{"formula": "Ca2LiPSe", "sg": "P4/mmm", "case": "-3% (001) biaxial strain", "xc": "LDA", "ΔE vs. the undeformed cell [meV atom⁻¹]": 21.15, "mean in-plane stress σ∥ (positive = tensile) [GPa]": -4.934}
{"formula": "bismuthinite (bismuth sulfide)", "sg": "Pnma", "case": "uniaxially strained by -1.6% along [001]", "xc": "LDA", "ΔE vs. the undeformed cell [meV atom⁻¹]": 1.193, "uniaxial stress (tension positive) [GPa]": -0.994}
{"formula": "Sn2ZrS4Se2", "sg": "P3m1", "case": "uniaxially strained by -3% along [11-20]", "xc": "rVV10", "ΔE vs. the undeformed cell [meV atom⁻¹]": 7.485, "uniaxial stress (tension positive) [GPa]": -3.352}
{"formula": "Ca2SrF6", "sg": "P-31m", "case": "+1.6% (0001) biaxial strain", "xc": "PBEsol", "ΔE vs. the undeformed cell [meV atom⁻¹]": 1.826, "mean in-plane stress σ∥ (positive = tensile) [GPa]": 1.115}
{"formula": "InAlPAs", "sg": "Pmm2", "case": "+1% biaxial strain in the (001) plane", "xc": "rSCAN", "ΔE vs. the undeformed cell [meV atom⁻¹]": 1.502, "mean in-plane stress σ∥ (positive = tensile) [GPa]": 1.025}
{"formula": "HgMgNa2F6", "sg": "R3", "case": "uniaxially strained by +0.5% along [1-100]", "xc": "r2SCAN", "ΔE vs. the undeformed cell [meV atom⁻¹]": 0.062, "uniaxial stress (tension positive) [GPa]": 0.299}
{"formula": "sinoite (disilicon dinitride oxide)", "case": "+3% (001) biaxial strain", "xc": "mBEEF", "ΔE vs. the undeformed cell [meV atom⁻¹]": 25.96, "mean in-plane stress σ∥ (positive = tensile) [GPa]": 12.11}
{"formula": "BiSb3O8", "sg": "C2", "case": "+1% (001) biaxial strain", "xc": "PET-OMAD-S (machine-learned potential)", "ΔE vs. the undeformed cell [meV atom⁻¹]": 1.761, "mean in-plane stress σ∥ (positive = tensile) [GPa]": 2.172}
{"formula": "TiZr2HfO8", "sg": "P-42m", "case": "+0.5% (100) biaxial strain", "xc": "PET-OMat-S (machine-learned potential)", "ΔE vs. the undeformed cell [meV atom⁻¹]": 0.691, "mean in-plane stress σ∥ (positive = tensile) [GPa]": 1.968}
{"formula": "AlIn2N3", "sg": "I-4m2", "case": "+0.75% (001) biaxial strain", "xc": "PBEsol", "ΔE vs. the undeformed cell [meV atom⁻¹]": 0.697, "mean in-plane stress σ∥ (positive = tensile) [GPa]": 1.231}
{"formula": "Hg3CdMgS5", "sg": "R3m", "case": "-3% (10-10) biaxial strain", "xc": "PBEsol", "ΔE vs. the undeformed cell [meV atom⁻¹]": 10.48, "mean in-plane stress σ∥ (positive = tensile) [GPa]": -2.240}
{"formula": "Rb2AsOF5", "sg": "I4mm", "case": "+0.5% biaxial strain in the (110) plane", "xc": "r2SCAN", "ΔE vs. the undeformed cell [meV atom⁻¹]": 0.078, "mean in-plane stress σ∥ (positive = tensile) [GPa]": 0.146}
{"formula": "rocksalt gallium nitride", "sg": "Fm-3m", "case": "+4.5% (110) biaxial strain", "xc": "AM05", "ΔE vs. the undeformed cell [meV atom⁻¹]": 56.46, "mean in-plane stress σ∥ (positive = tensile) [GPa]": 19.87}
{"formula": "ordered Sn0.25Si0.75", "sg": "R-3m", "case": "-3% (0001) biaxial strain", "xc": "CHGNet 0.3.0 (machine-learned potential)", "ΔE vs. the undeformed cell [meV atom⁻¹]": 9.754, "mean in-plane stress σ∥ (positive = tensile) [GPa]": -2.318}
{"formula": "BiCo4In4Sb3", "sg": "P-43m", "case": "uniaxially strained by -1% along [110]", "xc": "PET-OMat-S (machine-learned potential)", "ΔE vs. the undeformed cell [meV atom⁻¹]": 0.584, "uniaxial stress (tension positive) [GPa]": -0.890}
{"formula": "chalcopyrite cadmium tin phosphide", "case": "under +4.5% shear between [110] and [001]", "xc": "r²SCAN+D3(BJ)", "ΔE vs. the undeformed cell [meV atom⁻¹]": 6.897, "σ_shear [GPa]": 1.952}